[HISS] orthorhombic LaFeO3 (No. 74) (remark: doubtful: it includes the strain energy of another functional's geometry): energy per atom referenced to the P4/mbm structure = -31.05 meV per atom
[r²SCAN+rVV10] tetragonal WSe3 (No. 113) (remark: doubtful: it includes the strain energy of another functional's geometry): energy per atom referenced to the P4/mbm structure = 233.3 meV per atom